{"compound": "WMoIr2Co4", "space_group": "Amm2", "system": "+0.5% biaxial strain in the (001) plane", "method": "PBEsol", "net magnetization [μB/atom]": 0.2}